Computed values

crystal	symmetry	system	theory	mean distance from C to 3 O neighbours (for the defect's C) [Å]	net spin moment [μB]
quartz (silica)	P3_221, no. 154	pair made of an interstitial Na atom and C at the Si position, q = +1, point group C1	r2SCAN	1.382	0